DFT results

* gas-phase dissociative electron attachment e⁻ + ZnMe2 → ZnMe⁻ + CH3: ωB97M-V//ωB97X-D3(BJ) (remark: not checked against measurements) 0 K thermochemical threshold energy 2.37 eV
* reaction IrCl2(NH2)(g) + e⁻ → IrCl(NH2)⁻(g) + Cl(g): B2GP-PLYP-D3(BJ)//ωB97X-D3(BJ) (remark: not checked against measurements) 0 K thermochemical threshold energy 1.05 eV
* gas-phase dissociative ionization e⁻ + Zn(CH2Ph)Cl → ZnCl + CH2Ph⁺ + 2 e⁻: ωB97M-V//ωB97X-D3(BJ) (remark: not checked against measurements) 0 K thermochemical threshold energy 9.81 eV
* the gas-phase dissociative electron attachment e⁻ + FeBr(CO)2 → Fe(CO)2 + Br⁻: PBE0-D3(BJ)//ωB97X-D3(BJ) (remark: not checked against measurements; the double hybrid and the other functionals disagree; a ground state's spin is unsure) 0 K thermochemical threshold energy 0.43 eV